Relaxed structures from a DFT study of the etch step *Hf + *OH + HBr(g) → *Hf-Br + H2O(g) (HBr turning OH into H2O) on aminated monoclinic HfO2(001), with 3.8 bridging NH2 and 3.8 bridging OH per nm²

They can include metastable forms and reference structures, such as a clean host or a free molecule. Learned potentials proposed many of the starting structures, and made any amorphous part.

A slab (BrH23Hf32N8O63), relaxed in r2SCAN+rVV10 with the first 40 atoms held:
127
Lattice="10.179 0 0 0 10.3684 0 0 0 27.5" pbc="T T F"
H 9.373 1.047 6
H 4.284 1.05 6.001
H 4.287 6.232 6
H 9.374 6.232 6.001
H 3.098 2.048 6.49
H 8.188 2.046 6.488
H 3.101 7.231 6.486
H 8.187 7.23 6.488
N 3.767 1.36 6.815
N 8.857 1.359 6.814
N 3.769 6.543 6.813
N 8.856 6.543 6.815
O 4.429 3.962 7.258
O 9.518 3.962 7.258
O 4.428 9.146 7.258
O 9.518 9.146 7.258
H 0.518 0.019 7.366
H 5.608 0.019 7.365
H 0.519 5.203 7.365
H 5.607 5.203 7.37
O 1.145 0.739 7.639
O 6.234 0.739 7.64
O 1.146 5.925 7.638
O 6.234 5.923 7.642
Hf 2.993 4.974 8.156
Hf 8.082 4.974 8.157
Hf 2.992 10.159 8.157
Hf 8.082 10.158 8.157
Hf 5.071 2.413 8.383
Hf 10.161 2.412 8.382
Hf 5.071 7.597 8.383
Hf 10.16 7.596 8.383
O 1.775 3.385 8.637
O 6.864 3.384 8.637
O 1.775 8.568 8.637
O 6.864 8.569 8.637
O 3.574 1.24 9.471
O 8.664 1.239 9.47
O 3.574 6.424 9.47
O 8.663 6.423 9.471
O 4.035 3.896 9.775
O 9.131 3.897 9.775
O 4.036 9.083 9.771
O 9.127 9.079 9.781
O 0.793 1.666 10.314
O 5.868 1.703 10.335
O 0.795 6.853 10.307
O 5.865 6.886 10.336
Hf 2.46 2.772 10.655
Hf 7.557 2.777 10.659
Hf 2.464 7.955 10.652
Hf 7.551 7.964 10.665
Hf 4.702 0.223 11.106
Hf 9.78 0.225 11.117
Hf 4.7 5.403 11.109
Hf 9.785 5.416 11.108
O 1.3 4.279 11.39
O 6.423 4.31 11.356
O 1.283 9.435 11.411
O 6.429 9.509 11.356
O 3.131 1.334 12.038
O 3.13 6.518 12.045
O 8.221 6.518 12.042
O 8.211 1.331 12.06
O 3.613 3.847 12.329
O 8.722 3.835 12.339
O 3.618 9.025 12.309
O 8.72 9.032 12.359
O 0.357 0.908 12.987
O 5.419 0.854 13.026
O 5.424 6.028 13.013
O 0.371 6.117 12.994
Hf 2.036 4.934 13.274
Hf 7.167 4.966 13.256
Hf 2.05 10.135 13.268
Hf 7.143 10.132 13.284
Hf 4.291 2.41 13.709
Hf 9.371 2.386 13.742
Hf 4.289 7.583 13.687
Hf 9.405 7.613 13.759
O 6.024 8.576 13.939
O 5.986 3.488 14.01
O 0.851 3.495 14.079
O 0.835 8.781 14.199
O 2.688 1.284 14.589
O 7.774 1.29 14.639
O 2.704 6.459 14.609
O 7.837 6.473 14.604
O 3.196 9.11 14.85
O 3.17 3.926 14.899
O 8.279 3.952 14.907
O 8.274 9.14 14.958
O 4.95 1.885 15.711
O 4.943 7.003 15.733
O 10.124 6.957 15.739
O 10.059 1.719 15.776
Hf 6.751 7.921 15.94
Hf 1.676 2.732 16.028
Hf 6.742 2.822 15.968
Hf 1.788 7.863 15.994
Hf 3.75 0.252 16.163
Hf 3.778 5.35 16.218
Hf 8.872 5.399 16.235
Hf 8.703 0.251 16.322
O 5.643 9.731 16.381
O 5.646 4.501 16.692
H 6.2 0.063 16.801
O 0.521 4.409 16.75
H 1.152 5.116 17.043
H 6.278 5.225 16.978
O 2.351 6.353 17.15
O 7.42 6.402 17.117
O 2.461 1.307 17.154
O 7.309 1.291 17.167
N 3.231 8.93 17.453
N 3.019 3.839 17.582
N 8.078 3.837 17.56
H 4.007 8.285 17.556
N 7.721 9.013 17.606
Br 0.442 9.519 17.795
H 3.627 3.098 17.907
H 8.738 3.143 17.892
H 8.323 8.376 18.108
H 7.096 9.415 18.294
H 7.555 4.145 18.372
H 2.516 4.182 18.391
H 2.854 9.089 18.377
